Calculated properties

According to DFT (r2SCAN), hexagonal Ta5C4N (#194) has a theoretical band gap of 0.00 eV.

According to HSE06+D3, monoclinic BiScO4 (#13) has a volume of 12.2 Å³ per atom.

According to DFT (r2SCAN), orthorhombic WNi6Sn (#25) has an adsorption energy of H by r2SCAN of -0.78 eV, an adsorption energy of Cl by r2SCAN of -1.74 eV and an adsorption energy of H less that of Cl by r2SCAN of 0.97 eV.

At the DFT (r2SCAN) level, the (001) surface of Lu20Pa3HfZrAl15C32 (Cm) (remark: on the ZrAl7 side of (001), C next to Zr, H to C) shows an energy of CH4's fragments side by side in r2SCAN of -0.28 eV.